Formula & Space group & System & Method & Remark & Result \\
\hline
gas-phase reaction Ir(hfac)3 + H2O → Ir(OH)(hfac)2 + Hhfac & - & hfac: hexafluoroacetylacetonato & ωB97M(2)//PBE0-D3(BJ) & not checked against measurements & 298 K reaction enthalpy 196.2 kJ/mol \\
amorphous 3:1:1 indium-gallium-zinc oxide & - & O atom (bonded to 3 In and 1 Ga at 1.94 to 2.30 Å), sample 2, generated by quenching, no defect introduced & r2SCAN with semicore states & such values missed their lab check; a learned potential made the glass & nuclear quadrupole coupling constant C_Q of ¹⁷O 2.13 MHz \\
monoclinic Al$_7$BN$_8$ & Cm & Zn dopant on an Al site (Zn$_{Al}$), at the 4b lattice site of an ordered alloy, with 4 nitrogen neighbours averaging 1.90 Å from the site, grown to favour this defect most, with zinc at a chemical potential of 0 eV and aluminum at -2.23 eV, taking the pure elements as zero & r2SCAN with HSE06 band edges & the host itself is unstable; the chemical potentials are unsure; an unsure finite-size correction; not checked against measurements & ΔE$_f$(q = -3) with the Fermi energy at the VBM 13.91 eV \\
gaseous OsO3(OH)Cl & - & - & ωB97X-D3(BJ) & - & magnitude of the dipole moment 0.68 D \\